At the r²SCAN level, Mg on Zn's site next to a vacancy of Zn in InGaZnO4 (P2/m) (with its cations ordered, net spin 1 μB at charge -1 and 0 μB at charge -2) (remark: one charge is never the lowest (negative U)) shows a mass-weighted displacement ΔQ between the charge states (-1/-2) of 1.10 amu^½ Å and a largest displacement of an atom between the charge states (-1/-2) of 0.06 Å.
According to DD-r2SCAN, Se on Zn's site in zinc-blende ZnSe (F-43m) (net spin 0 μB at charge 0 and 1 μB at charge -1) has a mass-weighted displacement ΔQ between the charge states (0/-1) of 8.12 amu^½ Å and a largest displacement of an atom between the charge states (0/-1) of 0.69 Å.
At the DD-r2SCAN level, the (P_Si + V_C) complex in 4H-SiC (hk pair with h on the Si sublattice and k on the C sublattice, net magnetic moment 1 μB when the charge is 0 and 0 μB when it is -1) shows a mass-weighted displacement ΔQ between the charge states (0/-1) of 2.23 amu^½ Å and a largest displacement of an atom between the charge states (0/-1) of 0.31 Å.
At the HISS level, Co on C's site in C (Fd-3m) (net spin 2 μB at charge -1 and 3 μB at charge -2) shows a mass-weighted displacement ΔQ between the charge states (-1/-2) of 0.80 amu^½ Å and a largest displacement of an atom between the charge states (-1/-2) of 0.10 Å.
At the r²SCAN level, Ti on Zn's site in zinc-blende ZnS (F-43m) (net spin 0 μB at charge +2 and 1 μB at charge +1) shows a mass-weighted displacement ΔQ between the charge states (+2/+1) of 1.82 amu^½ Å and a largest displacement of an atom between the charge states (+2/+1) of 0.08 Å.
According to r²SCAN, Na_Ga in beta-Ga2O3 (C2/m) (Ga sublattice position coordinated by 6 O atoms, mean separation 2.00 Å, total spin magnetization 1 μB (charge state +1), 0 μB (charge state 0)) (remark: the spin is unsure) has a mass-weighted displacement ΔQ between the charge states (+1/0) of 1.53 amu^½ Å and a largest displacement of an atom between the charge states (+1/0) of 0.09 Å.
According to HSE, Cu on Y's site in cubic Y2O3 (Ia-3) (on the Y site with 6 O neighbours at a mean 2.28 Å, net spin 1 μB at charge -1 and 0 μB at charge -2) (remark: it has rearranged away from the named sites) has a mass-weighted displacement ΔQ between the charge states (-1/-2) of 4.78 amu^½ Å and a largest displacement of an atom between the charge states (-1/-2) of 0.50 Å.
At the DD-r2SCAN level, Cd_Ge in tetragonal GeO2 (total magnetization (μB): 1 for q = -1, 0 for q = -2) shows a mass-weighted displacement ΔQ between the charge states (-1/-2) of 0.98 amu^½ Å and a largest displacement of an atom between the charge states (-1/-2) of 0.07 Å.
According to r²SCAN, Ag_Si in alpha-quartz SiO2 (P3221) (total spin moment of 1 μB in the -2 charge state and 0 μB in the -3 charge state, with a metastable structure in the -2 charge state) (remark: an unsure charge correction) has a mass-weighted displacement ΔQ between the charge states (-2/-3) of 11.70 amu^½ Å and a largest displacement of an atom between the charge states (-2/-3) of 0.92 Å.
At the r²SCAN level, the (Cd_Ga + V_Ga) complex in hexagonal GaN (total spin moment of 0 μB in the 0 charge state and 1 μB in the -1 charge state, with a metastable structure in the -1 charge state) (remark: the same atoms are lower as another defect) shows a mass-weighted displacement ΔQ between the charge states (0/-1) of 2.90 amu^½ Å and a largest displacement of an atom between the charge states (0/-1) of 0.20 Å.
According to DD-r2SCAN, the (B_Ge + V_Ge) complex in zinc-blende SiGe (F-43m) (ordered alloy, total magnetic moment 1 μB for q = 0 and 0 μB for q = -1) (remark: the same atoms are lower as another defect; the spin is unsure) has a mass-weighted displacement ΔQ between the charge states (0/-1) of 4.39 amu^½ Å and a largest displacement of an atom between the charge states (0/-1) of 0.42 Å.
According to HSE, the (Zn_Al + V_N) complex in wurtzite AlN (total magnetization (μB): 1 for q = +1, 0 for q = 0) has a mass-weighted displacement ΔQ between the charge states (+1/0) of 2.87 amu^½ Å and a largest displacement of an atom between the charge states (+1/0) of 0.33 Å.
According to DD-r2SCAN, Ta_Al in alpha-Al2O3 (total spin moment of 1 μB in the -3 charge state and 0 μB in the -4 charge state, with a metastable structure in the -4 charge state) (remark: one charge is never the lowest (negative U)) has a mass-weighted displacement ΔQ between the charge states (-3/-4) of 2.07 amu^½ Å and a largest displacement of an atom between the charge states (-3/-4) of 0.21 Å.
At the HSE level, Al_Hf in HfO2 (Pca21) (total magnetization (μB): 2 for q = +1, 1 for q = 0) (remark: the same atoms are lower as another defect) shows a mass-weighted displacement ΔQ between the charge states (+1/0) of 3.10 amu^½ Å and a largest displacement of an atom between the charge states (+1/0) of 0.16 Å.
At the HISS level, Mg on Ti's site in anatase TiO2 (I41/amd) (net spin 1 μB at charge -1 and 0 μB at charge -2) (remark: one charge is never the lowest (negative U)) shows a mass-weighted displacement ΔQ between the charge states (-1/-2) of 2.75 amu^½ Å and a largest displacement of an atom between the charge states (-1/-2) of 0.24 Å.
According to HSE, interstitial O near the interface of amorphous HfO2 on amorphous In3GaZn2O8 (5.4 Å into the amorphous In3GaZn2O8 from interface 2, bonded to 2 O at charge +2, bonded to 2 In + 1 Zn at charge -2) (remark: one site in one model; the glass itself may hold the carrier; its depth differs with its charge; this method missed its lab check; includes rebonding) has a mass-weighted displacement ΔQ between the charge states (+2/0) of 18.9 amu^½ Å.
According to HSE, Te on Si's site next to interstitial O in diamond cubic Si (Fd-3m) (net spin 0 μB at charge +2 and 1 μB at charge +1) has a mass-weighted displacement ΔQ between the charge states (+2/+1) of 0.71 amu^½ Å and a largest displacement of an atom between the charge states (+2/+1) of 0.08 Å.
At the HISS level, Y_Zr in HfZrO4 (Pc) (total magnetization (μB): 2 for q = +1, 1 for q = 0) (remark: the same atoms are lower as another defect) shows a mass-weighted displacement ΔQ between the charge states (+1/0) of 3.01 amu^½ Å and a largest displacement of an atom between the charge states (+1/0) of 0.18 Å.
According to HISS, the (Ga_In + V_In) complex in c-In2O3 (In sites: CN = 6 to O, d_avg = 2.19 Å, and CN = 6 to O, d_avg = 2.19 Å, M = 1 μB (q = 0), 0 μB (q = -1)) has a mass-weighted displacement ΔQ between the charge states (0/-1) of 3.36 amu^½ Å and a largest displacement of an atom between the charge states (0/-1) of 0.14 Å.
According to HSE, oxygen vacancy near the SiO2/Si(111) interface (4.5 Å from interface 1 in a-SiO2, coordinated by 2 Si) (remark: one site in one model; one charge is only metastable; this method missed its lab check) has a mass-weighted displacement ΔQ between the charge states (+2/+1) of 3.8 amu^½ Å.
According to HSE, Ni on B's site in cubic BAs (F-43m) (net spin 3 μB at charge 0 and 2 μB at charge -1) has a mass-weighted displacement ΔQ between the charge states (0/-1) of 2.02 amu^½ Å and a largest displacement of an atom between the charge states (0/-1) of 0.14 Å.
According to DD-r2SCAN, the (Hf_Si + V_N) complex in beta-Si3N4 (N sublattice position coordinated by 3 Si atoms, mean separation 1.73 Å, total spin magnetization 0 μB (charge state +1), 1 μB (charge state 0)) has a mass-weighted displacement ΔQ between the charge states (+1/0) of 2.19 amu^½ Å and a largest displacement of an atom between the charge states (+1/0) of 0.15 Å.
At the HSE level, oxygen interstitial near the interface between orthorhombic HfO2(100) and amorphous SiO2 (0.1 Å into the orthorhombic HfO2 from interface 1, bonded to 1 Hf + 1 O at charge +1, bonded to 1 Hf + 1 Si at charge -2) (remark: one site in one model; this method missed its lab check; includes rebonding) shows a mass-weighted displacement ΔQ between the charge states (0/-2) of 15.6 amu^½ Å.
According to HSE, a vacancy of W in 2H-WSe2 (P63/mmc) (net spin 2 μB at charge -2 and 1 μB at charge -3) (remark: the spin is unsure; an unsure charge correction) has a mass-weighted displacement ΔQ between the charge states (-2/-3) of 2.33 amu^½ Å and a largest displacement of an atom between the charge states (-2/-3) of 0.08 Å.